{"compound": "RbTlHgCl4", "space_group": "P21/m", "method": "r²SCAN+rVV10 shifted to the HSE06 gap", "refractive index at 589 nm for light polarized along b": 1.84, "refractive index at 589 nm nearly normal to the bc plane": 1.88, "RI at 589 nm (3° from the c axis)": 1.96}
{"compound": "K6AlSb3", "space_group": "P21/m", "method": "r²SCAN+rVV10", "DOS-weighted average of E − E_VBM over occupied Sb 5p states [eV]": -1.18}
{"compound": "triclinic C14H10BrN3O3S", "space_group": "P-1", "method": "DFT-HSE06", "calculated smallest direct gap [eV]": 2.62, "calculated energy gap including spin-orbit interaction [eV]": 2.57}
{"compound": "MnCu6Ge2", "space_group": "C2/m", "method": "DFT-r2SCAN", "ΔEf [eV/atom]": 0.06}